rhombohedral Ni4Sc3Zn (#166) | r2SCAN meta-GGA | electronic density of states at the Fermi level N(E_F): 0.66 per eV per atom
orthorhombic FeNi12Rh5 (#65) | r2SCAN meta-GGA | electronic density of states at the Fermi level N(E_F): 0.88 per eV per atom
Co2Sb3Te (Pm) | r2SCAN meta-GGA | electronic density of states at the Fermi level N(E_F): 0.24 per eV per atom
tetragonal GeNi6Se2 (#107) | r2SCAN meta-GGA | electronic density of states at the Fermi level N(E_F): 0.44 per eV per atom
orthorhombic Cu6MnPd5 (#71) | r2SCAN meta-GGA | electronic density of states at the Fermi level N(E_F): 0.29 per eV per atom
FePd5Se (P4/mmm) | r2SCAN meta-GGA | electronic density of states at the Fermi level N(E_F): 0.57 per eV per atom
cubic Ir7Mg4P6 (#229) | r2SCAN meta-GGA | electronic density of states at the Fermi level N(E_F): 0.24 per eV per atom
trigonal BaGaSn (#156) | r2SCAN meta-GGA | electronic density of states at the Fermi level N(E_F): 0.43 per eV per atom
tetragonal AgNRuSr2 (#123) | r2SCAN meta-GGA | electronic density of states at the Fermi level N(E_F): 0.37 per eV per atom
La2TiRh4Ge3 (P-4m2) | r2SCAN meta-GGA | electronic density of states at the Fermi level N(E_F): 0.52 per eV per atom
cubic AlAu2Zr3 (#227) | r2SCAN meta-GGA | electronic density of states at the Fermi level N(E_F): 0.69 per eV per atom
monoclinic Hf2IrZn (#11) | r2SCAN meta-GGA | electronic density of states at the Fermi level N(E_F): 0.43 per eV per atom
BaBi2Sb (P4/mmm) | r2SCAN+rVV10 | electronic density of states at the Fermi level N(E_F): 0.50 per eV per atom
tetragonal NiRh2Ta (#123) | r2SCAN meta-GGA | electronic density of states at the Fermi level N(E_F): 0.38 per eV per atom
tetragonal AsCaRh (#139) | r2SCAN meta-GGA | electronic density of states at the Fermi level N(E_F): 0.56 per eV per atom
Ba2AgSb2 (C2/m) | r2SCAN+rVV10 | electronic density of states at the Fermi level N(E_F): 0.013 per eV per atom